bare GaN(10-10), ordered monolayer of the carboxylic acid C9H18O2 (R-COOH → RCOO* + H*, R = octyl, H* on a surface anion), 2.43 molecules per nm², 2 per cell; optB88-vdW on rev-vdW-DF2 geometries (remark: this kind of calculation missed its lab check; such changes were mostly too negative); change in work function after coating, taken as the vacuum-level step with band bending neglected -1.17 eV
α-cristobalite SiO2(101) with 4.9 single silanols per nm², band of the bend of OH bonded to Si (mixed with the Si-O stretch of OH bonded to Si; motion of the slab's own bonds; one mode per cell) at the reacting site before the step O-H* + Hf(MeCp)2Me(OMe) → O-Hf(MeCp)Me(OMe)* + MeCpH, 1.6 nm² cell; r2SCAN+rVV10 (remark: such values missed their lab check in r2SCAN+rVV10); band position (harmonic approximation) 983 cm⁻¹
Ruddlesden-Popper Sr5Ti4O13 supercell (2 f.u.) in which Zr replaces 1 of the Ti atoms, stress-free, space group C2, the ideal Ruddlesden-Popper cell's axes a ≤ b, single domain at 0 K and fixed strain; r2SCAN+rVV10 with PBEsol's Born charges and ε∞ (remark: this method missed its lab check; a very soft mode makes the permittivity uncertain along one axis; functionals disagree on whether it's polar); lowest principal value of the static dielectric constant κ 56.5; median eigenvalue of the static permittivity tensor ε_s 620; ε_static (largest eigenvalue) 740
nickel interstitial in amorphous MgSiO3, charge +1, mean over cells' lowest sites; r2SCAN meta-GGA (remark: this method missed its lab check; a learned potential made the glass); minimum interatomic distance to Ni 1.95 angstrom
Ni2Al3 (space group P-3m1, #164), iridium diffusing by the vacancy mechanism, on Al's site, paired with a vacancy of Al; optB86b-vdW on r2SCAN geometries (remark: not checked against measurements; activation energies built on it missed their lab check); migration barrier within the (001) plane 1.48 eV; upper bound on the migration barrier for three-dimensional diffusion 1.84 eV; highest saddle-point energy for solute jumps, relative to the most stable solute–vacancy pair 1.48 eV
silicon (100)-(2×1) with a single chlorine on each dimer atom, etch step (*Si)SiCl3 + *Si-Cl → *Si-*Si + SiCl4(g), where the two that stay were already bonded before the step (SiCl4 leaving, with a neighbour's Cl; once the site has reacted with 2 Cl2; Ge in place of one of the site's Si neighbours), 1.18 nm² cell; rev-vdW-DF2//r2SCAN+rVV10 (remark: r2SCAN+rVV10 missed its lab check on barriers; includes the strain of a crowded layer; other bonds change too); forward barrier measured from an intermediate 0.49 eV; reverse barrier height referenced to the adsorbed products 1.52 eV
interstitial Ga in low-density vitreous SiO2, charge +1, Fermi level at mid-gap, mean over cells' lowest sites; DD-PBE0 on r2SCAN geometries (remark: not checked against measurements; the glass is a bond-switching model); insertion energy relative to an isolated Ga atom -2.34 eV
reaction Ni(CH2CHCH2)(Cp)* → Ni(Cp)* + CH2CHCH2* on Si-terminated NiSi2(111) precovered with 2.6 N(CH3)2 per nm², 1.15 nm² cell; harmonic transition-state theory on RPBE//rev-vdW-DF2 (remark: may be too fast, as any rise to the separated fragments isn't counted); log10 of the probability of reaction per impinging gas molecule at 300 °C, provided the layer does not block it -15.0
OH-terminated m-ZrO2(-111) (4.5 bridging OH nm⁻²), N atom (in C4H13HfN2O; bonded to 2 C and Hf) of the adsorbed product of the step O-Hf(NMe2)3* + H2O → O-Hf(NMe2)2(OH)* + HNMe2 (earlier: Hf(NMe2)4 binds at O-H and loses NMe2 as HNMe2), coverage 0.75 per nm²; HSE06 ΔSCF on r2SCAN+rVV10 geometries (remark: its lab check passed, but had no case like this; the product may have lower forms); N 1s core ionization energy (relative to the vacuum level of the surface with no adsorbate, calibrated using one experimental peak) 402.41 eV
a Si dangling bond (backed by two Si and one O) near the interface of Al-doped HfO2/SiO2 on Si(001), 0.4 Å into the Si from interface 4, the lower (001) face of Si against SiO2, total charge 0, reaction: Si• + H2 → Si-H + H; HISS (remark: one path at one site in one model; the released atom ends up bonded, not free; an end point may not be fully relaxed; the same calculation in HSE06 missed its lab check); E_TS relative to neutral DB + H2(g) 0.96 eV; energy change from the isolated neutral dangling bond and gaseous H2 to the final state -0.01 eV
indium zinc oxide (amorphous, 2 In per 1 Zn), Zn atom (bonded to 4 O; 2.94 Å from the defect) at an O vacancy holding two H (charge 0; as two H on metals; the missing O was bonded to 1 In and 2 Zn; nearest metals Zn at 2.0 Å, In at 2.1 Å, Zn at 2.3 Å, In at 3.4 Å and In at 3.4 Å); r2SCAN meta-GGA (remark: such values missed their lab check; a learned potential made the glass); C_Q (e²qQ/h) of ⁶⁷Zn 16.2 MHz; η (EFG) 0.35
elementary step AlCl3* → AlCl2* + Cl* over Al/Co-terminated CoAl(110) with 14.3 Al adatoms per nm², 0.91 nm² cell; rev-vdW-DF2 (remark: this method missed its lab check on clean surfaces' barriers); E_a from the adsorbed reactant 0.15 eV; saddle-point energy with respect to the gaseous reactant -2.19 eV
disilicon dinitride oxide (space group Cmc21, #36), P_Si–P_Si, charge +1, spin 1/2, about C1 symmetry; r2SCAN on HSE06 geometries (remark: this charge is never the stable one); total spin population on the N atoms 0.29 electrons; total spin population on the O atoms 0.19 electrons; total spin population on the P atoms 0.48 electrons; total spin population on the Si atoms 0.04 electrons
Ni3Al (space group Pm-3m), randomly placed Ni atoms on Al sites, 12.0 per 100 lattice sites, or 48% of the Al sites, begun with parallel moments; LDA on PBEsol geometries (remark: any ferromagnetism of this host is weak, and may not be real); Fermi-level DOS per atom 1.5 states/(eV atom)
clean c-TaN(100) with a distorted structure, Cl atom (bonded to Zr, and to Ta of the surface; one of 4 alike) of intact adsorbed ZrCl4, coverage 0.65 per nm²; RPBE ΔSCF on r2SCAN+rVV10 geometries (remark: its lab check passed, but had no case like this; the thin slab distorts; the surface is metastable, as it has a lower form; the slab is probably too thin, so it may be 0.4 eV off); binding energy of the Cl 2p3/2 photoemission line (zero at the Fermi level, calibrated using one measured line) 199.63 eV
nickel monoaluminide (space group Pm-3m, #221), O at a vacancy of Ni near Ni on Al's site; PBEsol + defect scattering theory (remark: not checked against measurements); dilute-limit defect resistivity per at.% 15.4 μΩ cm per at.%
the reaction SiBrCl2* → SiBrCl* + Cl* on Si-terminated HfSi(210) (axes b < c < a); optB88-vdW//rev-vdW-DF2 (remark: not checked against measurements); reaction energy for separately adsorbed reactants and products -0.37 eV
GaAlAs2 (P-4m2) at a substitutional Be doping level of 1.4×10²¹/cm³ (12.5% of Ga positions), ordered alloy, periodic array of neutral dopants, at the undoped r2SCAN lattice, no spin-orbit coupling; HSE06 on r2SCAN geometries (remark: not checked against measurements); rms hole–impurity matrix element times supercell volume at momentum transfer 0.78 Å⁻¹, 0.23 eV from the band edge 17 eV Å³
reaction Mo(C6H6)2* → Mo(C6H6)* + C6H6* on Si-terminated tetragonal MoSi2(112) precovered with 1.2 C6H6 per nm², 1.65 nm² cell; RPBE//rev-vdW-DF2 (remark: the path may rise further; any barrier to entering the layer is left out; only an estimate, as no saddle converged); saddle-point energy with respect to the gaseous reactant 0.77 eV
a-InGaZnO (In:Ga:Zn = 1:3:6), Ga atom (bonded to 4 O; 3.00 Å from the defect) at interstitial H (charge -1; as a hydroxyl; nearest metals Zn at 2.6 Å, Zn at 2.7 Å, Zn at 2.9 Å, Ga at 3.0 Å and In at 3.2 Å); HSE06 on r2SCAN geometries (remark: such values missed their lab check; a learned potential made the glass; it may ionize in a larger cell; metals trap two of the electrons, and in HSE06 such forms are almost never as stable as charge +1); ⁷¹Ga QCC (C_Q) 18.8 MHz
aqueous cleavage of the Si-N bond of the silicon oxynitride cluster model Si(OSiH3)3-NHSiH3 by HF with H3PO4, 3 further explicit waters, etchant at 1 mol/L, its parts already together, associative path; ωB97M-V/C-PCM//B3LYP-D4 (remark: this method missed its lab check); G_rel of the reactant complex (RC) at 25 °C, with the infinitely separated reactants set to zero 40.3 kJ/mol; ΔG‡(TS1) relative to separated reactants (Si–F formation + 2 H transfers, 25 °C) 71.1 kJ/mol; ΔG of the adduct intermediate with respect to the separate reactants at 25 °C 10.6 kJ/mol; Gibbs energy at 25 °C of the second transition state, where the silicon–nitrogen bond breaks, referenced to infinitely separated reactants 25.8 kJ/mol; product-complex free energy at 25 °C, referenced to the free reactants -11.8 kJ/mol
Ti2AlN (space group P63/mmc), interstitial F, most stable site, F next to 3 Al and 2 Ti, F taken from F2 gas; RPBE on rescaled r2SCAN geometries (remark: not checked against measurements); solution energy without ZPE correction -2.03 eV; ZPE-corrected solution energy (ZPE from r2SCAN) -2.02 eV
the reaction Ru(acac)2(CO)2* → Ru(acac)(CO)2* + acac* on Al-terminated RuAl(100) precovered with 2.5 CH3 per nm², 1.61 nm² cell, acac: acetylacetonate; r2SCAN+rVV10//rev-vdW-DF2 (remark: the same calculation in rev-vdW-DF2 missed its lab check on clean surfaces' barriers; any barrier to entering the layer is left out); saddle-point energy with respect to the gaseous reactant -3.47 eV
HZO (space group Pc, #7), F_O–La_Zr, polar orthorhombic phase, Hf and Zr in alternate (001) planes, charge +1, spin 1/2, on the O site with 2 Hf and 1 Zr at a mean 2.11 Å, about C1 symmetry, nucleus: Zr with 7 O at 2.02 to 2.29 Å, 2.12 Å from the atom with the most spin; HSE06 hybrid DFT (remark: a lower, rearranged state exists; the isotropic part lacks core polarization); anisotropic component (A∥ − A_iso)/2 of the ⁹¹Zr hyperfine tensor -0.81 MHz
gaseous Mg(iPr-amd), name: (N,N'-diisopropylacetamidinato)magnesium; binary-encounter-Bethe (BEB) theory on G0W0 levels//ωB97X-D3(BJ) (remark: not checked against measurements); electron-impact TICS at 50 eV 29.5 Å²; electron-impact TICS at 70 eV 30.7 Å²; electron-impact TICS at 100 eV 29.5 Å²; electron-impact TICS at 200 eV 23.0 Å²; electron-impact TICS at 500 eV 13.3 Å²; electron-impact TICS at 1000 eV 8.01 Å²
monoclinic P21/c ZrO2 doped with 12.5% Ce on the cation sites, clamped to the polar phase's (111) plane at +2% biaxial strain, in its own lowest orientation, one quasi-random Zr28Ce4O64 cell; DFT (PBEsol) (remark: not checked against measurements); film energy relative to the polar orthorhombic phase (Pca2_1) film -1.1 meV per formula unit
germanium interstitial in amorphous ZrO2, mean over cells' lowest sites; r2SCAN meta-GGA (remark: not checked against measurements; a learned potential made the glass); E(2+/4+) - E_VBM 2.28 eV
CH2NH* fragmentation step giving CH2* + NH* on a Ti5Si3(0001) slab with an Si/Ti mixed termination; harmonic transition-state theory on r2SCAN+rVV10//rev-vdW-DF2 (remark: the same calculation in rev-vdW-DF2 missed its lab check on barriers; run without spin, with rev-vdW-DF2's change with spin added; the program warned about an electronic state); log10(k_f/s⁻¹) at 200 °C 5.3; log10(k_f/s⁻¹) at 300 °C 6.7; log10(k_f/s⁻¹) at 400 °C 7.7; common logarithm of the rate constant of the back reaction in s⁻¹ per site, at 300 °C and unit coverages -11.1; base-10 logarithm of the reactive sticking coefficient at 300 °C 0.0
tetragonal tin monoxide, N_O–V_O, charge -1, C1 but nearly C2 symmetry; r2SCAN meta-GGA; average N–Sn bond length over 4 bonds to the defect N 2.175 angstrom; net μ_spin 0 μB
rutile titanium dioxide, Tc_Ti, charge -1, spin 1, about D2h symmetry, nucleus: O with 3 Ti at 1.93 to 1.99 Å, 5.39 Å from the atom with the most spin, mean of 4 alike; PBEsol on HSE06 geometries (remark: the sign means little, as η is near 1); oxygen-17 quadrupole coupling constant (QCC) 0.99 MHz
an O vacancy with added H near the interface of amorphous La2O3 on amorphous SiO2, 0.5 Å into the amorphous La2O3 from interface 1; HISS (remark: one site in one model; a metastable level in HSE06; includes a wider rearrangement of the stack; the same calculation in HSE06 missed its lab check); ε(0/-1) − E_VBM, a-La2O3 3.58 eV
hydroxylated wz-ZnO(0001) (5.6 μ-OH nm⁻²), surface O atom (bonded to H and Zn, and to Cl of the adsorbate; 0.6 Å above the adsorbate-free surface's top heavy atom) beside intact adsorbed Cl2, coverage 0.92 per nm²; r2SCAN on r2SCAN+rVV10 geometries (remark: the slab has an unscreened polarization field; partly dissociated, with a bond stretched by over 18%; at best metastable, as a reacted form is lower; a bond of the surface opens); O Bader charge (ground state) -1.00 e